{"compound": "cubic Laves phase Cr2Hf", "method": "r2SCAN", "density of states within about 0.2 eV of the Fermi energy [states/eV per atom]": 0.512}
{"compound": "tetragonal AgGe3Sr", "space_group": "I4mm, no. 107", "method": "rSCAN", "density of states within about 0.2 eV of the Fermi energy [states/eV per atom]": 0.245}
{"compound": "cubic AgGeZn", "space_group": "F-43m, no. 216", "method": "LDA", "density of states within about 0.2 eV of the Fermi energy [states/eV per atom]": 0.340, "average Fermi velocity [10⁵ m/s]": 10.68}
{"compound": "tetragonal NbNi2Rh", "space_group": "P4/mmm, no. 123", "method": "rSCAN", "density of states within about 0.2 eV of the Fermi energy [states/eV per atom]": 0.462, "average Fermi velocity [10⁵ m/s]": 2.527}
{"compound": "rhombohedral Bi2Ga4PSb", "space_group": "R3m, no. 160", "method": "LDA", "density of states within about 0.2 eV of the Fermi energy [states/eV per atom]": 0.085}
{"compound": "orthorhombic PdSi2Ta2", "space_group": "Immm, no. 71", "system": "keeping the Zr2PdSi2 lattice", "method": "HSE06", "density of states within about 0.2 eV of the Fermi energy [states/eV per atom]": 0.237}
{"compound": "cubic CuPdScSn", "space_group": "F-43m, no. 216", "method": "optB86b-vdW", "density of states within about 0.2 eV of the Fermi energy [states/eV per atom]": 0.374, "average Fermi velocity [10⁵ m/s]": 5.403}
{"compound": "hexagonal GeRu3Si2Ti3", "space_group": "P-62m, no. 189", "method": "r2SCAN", "density of states within about 0.2 eV of the Fermi energy [states/eV per atom]": 0.534}
{"compound": "rhombohedral Al4CuIr2", "space_group": "R-3m, no. 166", "method": "PBEsol", "density of states within about 0.2 eV of the Fermi energy [states/eV per atom]": 0.256}
{"compound": "Zr2VSi2", "space_group": "P4/mbm", "method": "r2SCAN+SOC", "density of states within about 0.2 eV of the Fermi energy [states/eV per atom]": 0.517}
{"compound": "rhombohedral HfOSTi", "space_group": "R3m, no. 160", "method": "HISS", "density of states within about 0.2 eV of the Fermi energy [states/eV per atom]": 0.339, "average Fermi velocity [10⁵ m/s]": 4.632}
{"compound": "trigonal C2Sc3Se2Y", "space_group": "P3m1, no. 156", "system": "keeping the YSc3C2S2 lattice", "method": "PBEsol", "density of states within about 0.2 eV of the Fermi energy [states/eV per atom]": 0.103}
{"compound": "ZrMo2C", "space_group": "Cmmm", "method": "SG4", "density of states within about 0.2 eV of the Fermi energy [states/eV per atom]": 0.844, "average Fermi velocity [10⁵ m/s]": 3.408}
{"compound": "cubic AgNNi3", "space_group": "Pm-3m, no. 221", "system": "+3% isotropic strain within the (001) plane", "method": "HSE06", "density of states within about 0.2 eV of the Fermi energy [states/eV per atom]": 0.128, "spin polarisation near the Fermi level [%]": -16.38, "maximum local spin moment [μ_B]": 0.938}
{"compound": "rhombohedral Cu2In", "space_group": "R3m, no. 160", "method": "r2SCAN", "remark": "doubtful", "density of states within about 0.2 eV of the Fermi energy [states/eV per atom]": 0.329, "average Fermi velocity [10⁵ m/s]": 9.024}
{"compound": "trigonal SSeTe2Ti2", "space_group": "P3m1, no. 156", "system": "-1.2% isotropic strain within the (0001) plane", "method": "rVV10", "density of states within about 0.2 eV of the Fermi energy [states/eV per atom]": 0.499, "strain energy per atom [meV per atom]": 2.550, "average in-plane stress (σxx + σyy)/2 (tensile > 0) [GPa]": -1.349}
{"compound": "rhombohedral O2PbV", "space_group": "R-3m, no. 166", "system": "uniaxial strain ε = -1% along [11-20]", "method": "BEEF-vdW", "density of states within about 0.2 eV of the Fermi energy [states/eV per atom]": 0.897, "average Fermi velocity [10⁵ m/s]": 2.191, "spin polarisation near the Fermi level [%]": 91.12, "maximum local spin moment [μ_B]": 1.745, "strain energy per atom [meV per atom]": -2.206, "applied uniaxial stress (σ > 0 for tension) [GPa]": 0.779}
{"compound": "LaZnSn2Si", "space_group": "I4mm", "system": "on the lattice of LaZnAl2Si", "method": "PBEsol", "density of states within about 0.2 eV of the Fermi energy [states/eV per atom]": 0.440, "orientationally averaged unscreened plasma frequency [eV]": 5.085, "free-carrier plasma energy in the ab plane [eV]": 5.287, "intraband plasma frequency ωp (E ∥ c) [eV]": 4.654, "ρ × λ (directional average) [10⁻¹⁶ Ω m²]": 13.69, "product of resistivity and electron mean free path in the ab plane [10⁻¹⁶ Ω m²]": 12.58}
{"compound": "HfMo3N4", "space_group": "I4/mmm", "system": "on the lattice of HfTi3N4", "method": "PBEsol", "density of states within about 0.2 eV of the Fermi energy [states/eV per atom]": 0.605}
{"compound": "orthorhombic B2CoMo2", "space_group": "Immm, no. 71", "method": "HSE06", "density of states within about 0.2 eV of the Fermi energy [states/eV per atom]": 0.415}
{"compound": "tetragonal CoGa2Nb", "space_group": "P4/mmm, no. 123", "method": "HSE06", "density of states within about 0.2 eV of the Fermi energy [states/eV per atom]": 0.304, "spin polarisation near the Fermi level [%]": -35.29, "polycrystalline shear modulus in the Voigt-Reuss-Hill approximation [GPa]": 81.17, "modulus of elasticity (Hill average) [GPa]": 206.3, "elastic modulus C11 [GPa]": 258.5, "elastic modulus C12 [GPa]": 82.04}
{"compound": "cubic CuLuPdSn", "space_group": "F-43m, no. 216", "system": "keeping the ScPdCuSn lattice", "method": "TM", "density of states within about 0.2 eV of the Fermi energy [states/eV per atom]": 0.311, "average Fermi velocity [10⁵ m/s]": 6.209}
{"compound": "tetragonal HfSnTiZr", "space_group": "P4mm, no. 99", "method": "HSE06", "density of states within about 0.2 eV of the Fermi energy [states/eV per atom]": 0.876, "average Fermi velocity [10⁵ m/s]": 3.371}
{"compound": "tetragonal Al3Co4Si", "space_group": "P4/mmm, no. 123", "method": "LDA", "density of states within about 0.2 eV of the Fermi energy [states/eV per atom]": 0.642, "spin polarisation near the Fermi level [%]": 5.82, "maximum local spin moment [μ_B]": 0.315}